DFT results

With hybrid HSE06, Reuss's bound at 300 K, we obtain for DyFeO3 in R3c a HSE06-calculated bulk modulus in the Reuss approximation at room temperature of 136.8 GPa.